DFT results

Within HSE06 ΔSCF on r²SCAN+rVV10 geometries, a surface Ti atom (bonded to 5 O, and to O of the adsorbate; 1.5 Å below the adsorbate-free surface's top heavy atom) beside intact adsorbed BuPO3H2 on TiO2(001) (anatase, hydroxylated, terminal OH at 4.7 nm⁻²) (at a coverage of 0.78/nm²) (remark: its lab check passed, but had no case like this; the real surface's full reconstruction is left out; its calibration, in a metal, may not carry over; less sure for a transition metal in a compound) is found to have a core-level Ti 2p3/2 binding energy (from the vacuum level of the adsorbate-free surface, calibrated to one measured line) of 463.99 eV.
A surface Ti atom (bonded to 5 N, and to C of the adsorbate; 0.1 Å above the adsorbate-free surface's top heavy atom; one of 2 alike) beside intact adsorbed C2H2 on TiN(100) (clean surface) (at a coverage of 0.86/nm²) was studied in r²SCAN ΔSCF on r²SCAN+rVV10 geometries (remark: its lab check passed, but had no case like this; its calibration, in a metal, may not carry over), where its core-level Ti 2p3/2 binding energy (from the Fermi level, calibrated to one measured line) equals 455.02 eV.